At the ωB97M-V//r²SCAN+rVV10 level, the ligand transfer F* + AlCl(CH3)2 → Cl* + AlF(CH3)2, which hands Cl to a top La atom (originally bonded to 9 F; already with 2 Cl in place of as many F) on LaF3(0001) (1.33 nm² cell) (remark: r2SCAN+rVV10 missed its lab check on barriers; a higher saddle may lie on the way; a lower path may exist; a more strongly bound state lies off this path; the saddle may be that of another motion) shows a max_(i<j) (E_j − E_i) along the reaction path, including desorption of 1.96 eV.
At the ωB97M-V//r²SCAN+rVV10 level, the reaction O-H* + SiH3(NiPr2) → O-SiH3* + HNiPr2 (first ligand exchange) on hydroxylated bixbyite Y2O3(111), with 3.1 bridging OH per nm² (1.94 nm² cell) (remark: r2SCAN+rVV10 missed its lab check on barriers; a higher saddle may lie on the way; the path ends above the lowest product, and the step's own rise may be far lower) shows a ΔE‡_overall, largest rise from any state to a subsequent one, desorption step included of 1.29 eV.
According to rev-vdW-DF2//r²SCAN+rVV10, the ligand transfer F* + B(CH3)3 → CH3* + BF(CH3)2, which hands CH3 to a top Zn atom (originally bonded to 4 F and 1 O) on fluorine-passivated wurtzite ZnO(10-10) with 11.9 fluorine atoms per nm² (1.34 nm² cell) (remark: r2SCAN+rVV10 missed its lab check on barriers; a more strongly bound state lies off this path; the surface is metastable, as it has a lower form) has a max_(i<j) (E_j − E_i) along the reaction path, including desorption of 0.62 eV.
At the r²SCAN+rVV10 level, the etch step *RuO2 + *F → RuO2F(g) (the Ru is an adatom, and takes F from the terrace) on Ru(10-10) with 9.8 F per nm² on its terrace (0.92 nm² cell) (remark: not checked against measurements; r2SCAN+rVV10's magnetism here may be an artefact; the open-shell product is less sure) shows a max_(i<j) (E_j − E_i) along the reaction path, including desorption of 4.67 eV.
At the RPBE on rescaled rev-vdW-DF2 geometries level, outward diffusion of hydrogen at the ferromagnetic Ni(111) surface (the most weakly bound atom of an adsorbed layer of 14.7 H atoms/nm² (7 per cell), with the others left on the surface, from its most stable site up to 2.15 Å deep to that on the surface) (remark: not checked against measurements; the saddle leads to a state with another adatom moved) shows an overall electronic energy barrier (w/o ZPVE) of 0.16 eV.
According to rev-vdW-DF2//r²SCAN+rVV10, the reaction O-H* + V(NMe2)4 → O-V(NMe2)3* + HNMe2 (first ligand exchange) on hydroxylated monoclinic HfO2(-111) with 2.3 terminal and 2.3 bridging OH/nm² (1.31 nm² cell) (remark: r2SCAN+rVV10 missed its lab check on barriers; a lower path may exist; the path ends above the lowest product, and the step's own rise may be far lower) has a ΔE‡_overall, largest rise from any state to a subsequent one, desorption step included of 0.48 eV.
According to RPBE//r²SCAN+rVV10, the etch step *Ga + *AsH2 + HCl(g) → *Ga-Cl + AsH3(g) (HCl turning AsH2 into AsH3; once the site has reacted with 2 HCl) on bare GaAs(110) (1.35 nm² cell) (remark: not checked against measurements; a better way to the gas may need less; a lower path may exist) has a ΔE_overall (maximum of later-state minus earlier-state energy, incl. desorption) of 0.70 eV.
At the HSE06-D3(BJ)//r²SCAN+rVV10 level, the ligand transfer F* + TiCl4 → Cl* + TiFCl3, which hands Cl to a top Sc atom (originally bonded to 6 F) on ScF3(100) at its sixfold site (1.62 nm² cell) (remark: r2SCAN+rVV10 missed its lab check on barriers; a higher saddle may lie on the way; a lower path may exist; a more strongly bound state lies off this path) shows a max_(i<j) (E_j − E_i) along the reaction path, including desorption of 1.50 eV.
According to rev-vdW-DF2, inward diffusion of N at the Al-terminated Al3Ti(110) surface (the most weakly bound atom of an adsorbed layer of 5.7 N atoms/nm² (4 per cell), with the others left on the surface, from its most stable site up to 2.15 Å deep to that 2.15 to 5 Å deep) (remark: not checked against measurements; a lower route may have been missed) has an overall electronic energy barrier (w/o ZPVE) of 1.08 eV, a change in the energy barrier on including zero-point energy of -0.03 eV and a pre-exponential factor at 300 °C of 7.8e+12 s⁻¹.
At the ωB97M-V//r²SCAN+rVV10 level, the ligand transfer F* + HI → I* + HF, which hands I to a top Al atom (originally bonded to 5 F) on alpha-AlF3(11-20) (1.39 nm² cell) (remark: r2SCAN+rVV10 missed its lab check on barriers; a more strongly bound state lies off this path) shows a max_(i<j) (E_j − E_i) along the reaction path, including desorption of 0.95 eV.
According to r²SCAN+rVV10 on rescaled rev-vdW-DF2 geometries, inward transport of B at the Si-terminated C49-TiSi2(021) surface (axes a < c < b, 1.2 B atoms/nm², from its most stable site on the surface to that up to 2.37 Å deep) (remark: not checked against measurements; the real surface would probably be partly covered by its own adatoms; the saddle leads to a state with a displaced host atom) has an overall electronic energy barrier (w/o ZPVE) of 1.57 eV.
At the rev-vdW-DF2 level, inward diffusion of H at the TiN(100) surface (1.4 H atoms/nm², from its most stable site up to 2.15 Å deep to that 2.15 to 4.3 Å deep) (remark: not checked against measurements) shows an overall electronic energy barrier (w/o ZPVE) of 1.01 eV, a change in the energy barrier on including zero-point energy of -0.02 eV and a pre-exponential factor at 300 °C of 1e+13 s⁻¹.
According to BEEF-vdW on rescaled rev-vdW-DF2 geometries, H in-diffusion at Sc-terminated ScSi(010) (axes c < a < b, the most weakly bound atom of an adsorbed layer of 10.3 H atoms/nm² (6 per cell), with the others left on the surface, from its most stable site on the surface to that up to 2.15 Å deep) (remark: not checked against measurements) has an overall electronic energy barrier (w/o ZPVE) of 1.03 eV.
At the RPBE on rescaled rev-vdW-DF2 geometries level, H migration at Pd(111) (toward the bulk) (the most weakly bound atom of an adsorbed layer of 10.1 H atoms/nm² (6 per cell), with the others left on the surface, from its most stable site up to 2.15 Å deep to that 2.15 to 4.3 Å deep) (remark: not checked against measurements) shows an overall electronic energy barrier (w/o ZPVE) of 0.19 eV.
According to r²SCAN+rVV10 on rescaled rev-vdW-DF2 geometries, N migration at W(100) (toward the bulk) (1.2 N atoms/nm², from its most stable site on the surface to that up to 2.15 Å deep) (remark: the same calculation in rev-vdW-DF2 missed its lab check) has an overall electronic energy barrier (w/o ZPVE) of 4.79 eV.
At the r²SCAN+rVV10 on rescaled rev-vdW-DF2 geometries level, outward diffusion of N at the Al/Ru-terminated RuAl(110) surface (1.3 N atoms/nm², from its most stable site 2.15 to 4.3 Å deep to that up to 2.15 Å deep) (remark: not checked against measurements; the slab may have a lower magnetic state) shows an overall electronic energy barrier (w/o ZPVE) of 1.58 eV.
According to rev-vdW-DF2, inward diffusion of O at the Cu(111) surface (the most weakly bound atom of an adsorbed layer of 5.9 O atoms/nm² (3 per cell), with the others left on the surface, from its most stable site up to 2.15 Å deep to that 2.15 to 4.3 Å deep) (remark: not checked against measurements; a host atom moved far off its site; the saddle leads to a state with another adatom moved) has an overall electronic energy barrier (w/o ZPVE) of 1.11 eV and a change in the energy barrier on including zero-point energy of 0.02 eV.
According to RPBE on rescaled rev-vdW-DF2 geometries, H in-diffusion at Si/Ti-terminated Ti5Si3(0001) (the most weakly bound atom of an adsorbed layer of 10.4 H atoms/nm² (5 per cell), with the others left on the surface, from its most stable site up to 2.15 Å deep to that 2.15 to 4.3 Å deep) (remark: not checked against measurements) has an overall electronic energy barrier (w/o ZPVE) of 0.31 eV.
According to HSE06-D3(BJ)//r²SCAN+rVV10, the ligand transfer F* + SiCl2(CH3)2 → Cl* + SiFCl(CH3)2, which hands Cl to a top Ga atom (originally bonded to 5 F) on non-crystalline GaF3 (1.39 nm² cell) (remark: r2SCAN+rVV10 missed its lab check on barriers; a more strongly bound state lies off this path; one site of one small amorphous model) has a max_(i<j) (E_j − E_i) along the reaction path, including desorption of 0.36 eV.
According to RPBE//r²SCAN+rVV10, the reaction O-H* + Ti(OiPr)4 → O-Ti(OiPr)3* + iPrOH (first ligand exchange) on hydroxylated monoclinic ZrO2(-111) with 2.3 singly coordinated (terminal) OH, 2.3 bridging OH and 2.3 H2O per nm² (1.33 nm² cell) (remark: r2SCAN+rVV10 missed its lab check on barriers; the path ends above the lowest product, and the step's own rise may be far lower) has a ΔE‡_overall, largest rise from any state to a subsequent one, desorption step included of 1.88 eV.
According to BEEF-vdW on rescaled rev-vdW-DF2 geometries, inward diffusion of N at the stepped Rh(211) surface (the most weakly bound atom of an adsorbed layer of 9.9 N atoms/nm² (7 per cell), with the others left on the surface, from its most stable site up to 2.15 Å deep to that 2.15 to 4.3 Å deep) (remark: not checked against measurements; a whole plane shifted sideways, so it may depend on the slab's size) has an overall electronic energy barrier (w/o ZPVE) of 1.21 eV.
At the RPBE on rescaled rev-vdW-DF2 geometries level, outward H diffusion at Mo(100) (1.3 H atoms/nm², from its most stable site 2.15 to 4.3 Å deep to that up to 2.15 Å deep) (remark: the same calculation in rev-vdW-DF2 missed its lab check) shows an overall electronic energy barrier (w/o ZPVE) of 0.36 eV.
At the r²SCAN+rVV10 level, the reaction O-H* + Ta(NMe2)5 → O-Ta(NMe2)4* + HNMe2 (first ligand exchange) on OH-covered a-InGaZnO4 with 6.9 OH nm⁻² (1.16 nm² cell) (remark: this method missed its lab check on barriers; a barrierless path may exist; one patch of a glass that a learned potential made; other bonds change too; the saddle may be that of another motion) shows a ΔE‡_overall, largest rise from any state to a subsequent one, desorption step included of 0.53 eV.
At the BEEF-vdW on rescaled rev-vdW-DF2 geometries level, N in-diffusion at Co/Si-terminated CoSi(100) (1.3 N atoms/nm², from its most stable site up to 2.15 Å deep to that 2.15 to 4.3 Å deep) (remark: not checked against measurements; a lower route may have been missed) shows an overall electronic energy barrier (w/o ZPVE) of 1.67 eV.
At the HSE06-D3(BJ)//r²SCAN+rVV10 level, the reaction Ge-H* + SiH(NMe2)3 → Ge-SiH(NMe2)2* + HNMe2 (ligand exchange on a hydrogen-ended surface) on H-covered Ge(100)-(2×1) at 1 ML (one H per dimer atom) (1.28 nm² cell) (remark: not checked against measurements; includes a rearrangement after desorption) shows a ΔE‡_overall, largest rise from any state to a subsequent one, desorption step included of 0.74 eV.
At the ωB97M-V//r²SCAN+rVV10 level, the ligand transfer F* + BCl3 → Cl* + BFCl2, which hands Cl to a top Al atom (originally bonded to 3 N and 3 F) on AlN(0001), with three F for every four top Al atoms (1.33 nm² cell) (remark: r2SCAN+rVV10 missed its lab check on barriers; a higher saddle may lie on the way; a more strongly bound state lies off this path; the polar slab has an unscreened field) shows a max_(i<j) (E_j − E_i) along the reaction path, including desorption of 1.80 eV.
According to HSE06-D3(BJ)//r²SCAN+rVV10, the ligand transfer Cl* + Hhfac → hfac* + HCl, which hands hfac to a top Ga atom (originally bonded to 3 N and 2 Cl) on GaN(0001), with three Cl for every four top Ga atoms (1.05 nm² cell) (remark: r2SCAN+rVV10 missed its lab check on barriers; a higher saddle may lie on the way; a lower path may exist; includes a rearrangement after desorption; the polar slab has an unscreened field) has a max_(i<j) (E_j − E_i) along the reaction path, including desorption of 1.39 eV.
According to RPBE//r²SCAN+rVV10, the ligand transfer F* + HBr → Br* + HF, which hands Br to a top Ca atom (originally bonded to 7 F) on CaF2 (111) (1.52 nm² cell) (remark: r2SCAN+rVV10 missed its lab check on barriers; a barrierless path may exist; a higher saddle may lie on the way; a more strongly bound state lies off this path; the saddle covers only a later part of the step) has a max_(i<j) (E_j − E_i) along the reaction path, including desorption of 0.16 eV.
According to RPBE//r²SCAN+rVV10, the etch step (*N)2(*NH)SiH + HF(g) + NH3(g) → (*N)(*NH)SiHF + *NH + NH3(g) (HF breaking the Si-N back bond (to *N), with NH3 as the proton's relay) on β-Si3N4(0001) at 6.0 Si-H/nm² plus 6.0 NH/nm² (1.50 nm² cell) (remark: r2SCAN+rVV10 missed its lab check on barriers; a better way to the gas may need less) has a ΔE_overall (maximum of later-state minus earlier-state energy, incl. desorption) of 1.25 eV.
At the rev-vdW-DF2 level, outward H diffusion at the RhSi(011) surface (MnP structure, Si termination) (axes b < a < c, the most weakly bound atom of an adsorbed layer of 10.1 H atoms/nm² (8 per cell), with the others left on the surface, from its most stable site up to 2.15 Å deep to that on the surface) (remark: not checked against measurements) shows an overall electronic energy barrier (w/o ZPVE) of 0.14 eV, a change in the energy barrier on including zero-point energy of 0.02 eV and a pre-exponential factor at 300 °C of 8.5e+12 s⁻¹.
According to rev-vdW-DF2//r²SCAN+rVV10, the reaction O-H* + V(NEtMe)4 → O-V(NEtMe)3* + HNEtMe (first ligand exchange) on α-cristobalite SiO2(101) with 4.9 single silanols per nm² (1.63 nm² cell) (remark: r2SCAN+rVV10 missed its lab check on barriers; a barrierless path may exist; a higher saddle may lie on the way; other bonds change too; the saddle covers only a later part of the step) has a ΔE‡_overall, largest rise from any state to a subsequent one, desorption step included of 0.54 eV.
According to BEEF-vdW on rescaled rev-vdW-DF2 geometries, C in-diffusion at Al-terminated Al3Ta(110) (1.4 C atoms/nm², from its most stable site up to 2.15 Å deep to that 2.15 to 5 Å deep) (remark: not checked against measurements; a whole plane shifted sideways, so it may depend on the slab's size; a lower route may have been missed) has an overall electronic energy barrier (w/o ZPVE) of 2.48 eV.